Computed values

At the HSE06 on r2SCAN geometries level, F-43m InAs containing 5.6×10²⁰ cm⁻³ of Cl_As defects (3.12% of As sites) (periodic array of neutral dopants, at the undoped r2SCAN+rVV10 lattice, site symmetry mm2, no spin-orbit coupling) (remark: not checked against measurements; the host is distorted throughout the cell) shows a calculated E_LUMO − E_HOMO of the doped cell over the sampled k-points of 0.643 eV.
According to HSE06 on r2SCAN geometries, R3m InGaZnO₄ with 25% of the In atoms replaced by Pb (3.1×10²¹ cm⁻³) (crystal with Ga and Zn in separate layers, periodic array of neutral dopants, at the undoped r2SCAN lattice, no spin-orbit coupling) (remark: not checked against measurements; a negative gap means that bands overlap; its carriers are neither clearly free nor bound) has a calculated E_LUMO − E_HOMO of the doped cell over the sampled k-points of -0.309 eV.
At the r²SCAN level, In₂O₃:B (Ia-3, [B] = 9.5×10²⁰ cm⁻³, 3.12% of In sites) (periodic array of neutral dopants, site beside 6 O, at the undoped r2SCAN lattice, site symmetry 1, no spin-orbit coupling) (remark: not checked against measurements; another form is close in energy, and other methods may prefer it; other states lie between the host-like edges) shows a calculated E_LUMO − E_HOMO of the doped cell over the sampled k-points of 1.310 eV.
At the HSE06 on r2SCAN geometries level, S-doped Si₃Ge (P-4m2, 6.25% of Ge sites substituted, 7.5×10²⁰ cm⁻³) (ordered alloy, periodic array of neutral dopants, at the undoped r2SCAN lattice, no spin-orbit coupling) (remark: not checked against measurements; a negative gap means that bands overlap; its carriers are neither clearly free nor bound) shows a calculated E_LUMO − E_HOMO of the doped cell over the sampled k-points of -0.055 eV.
At the r²SCAN level, cubic SrTiO3 (Pm-3m) with Sn on 6.25% of the Ti sites (1.0×10²¹ cm⁻³) (periodic array of neutral dopants, at the undoped r2SCAN lattice, no spin-orbit coupling) (remark: not checked against measurements; forms that distort the whole host were lower) shows a calculated E_LUMO − E_HOMO of the doped cell over the sampled k-points of 2.357 eV.
According to HSE06 on r2SCAN geometries, beta-Ga₂O₃ (C2/m) containing 3.2×10²¹ phosphorus atoms per cubic centimeter in place of 8.33% of its gallium atoms (periodic array of neutral dopants, site beside 4 O, at the undoped r2SCAN lattice, site symmetry m, no spin-orbit coupling) (remark: not checked against measurements; another form is close in energy, and other methods may prefer it) has a calculated E_LUMO − E_HOMO of the doped cell over the sampled k-points of 2.395 eV.
According to HSE06 on r2SCAN geometries, Ge (Fd-3m) substitutionally doped with 1.4×10²¹ cm⁻³ O (3.12 at.%) (periodic array of neutral dopants, at the undoped r2SCAN lattice, site symmetry mm2, no spin-orbit coupling, conduction band edge taken at L) (remark: not checked against measurements; the host is distorted throughout the cell; another form is close in energy, and other methods may prefer it; its carriers are neither clearly free nor bound) has a calculated E_LUMO − E_HOMO of the doped cell over the sampled k-points of 0.132 eV.